First-principles data

Compound  Theory  Remark  Thermochemical threshold Eth(0 K) [eV]
the gas-phase dissociative electron attachment e⁻ + W(OMe) → W⁻ + OCH3  CCSD(T)//ωB97X-D3(BJ)  not checked against measurements; includes a large, rough spin-orbit shift; a ground state's spin is unsure  2.95
RuF₂Cl⁺ formation from gas-phase RuF₂Cl₂ (e⁻ + RuF₂Cl₂ → RuF₂Cl⁺ + Cl + 2e⁻)  r2SCAN-D4//ωB97X-D3(BJ)  not checked against measurements; a ground state's spin is unsure  12.38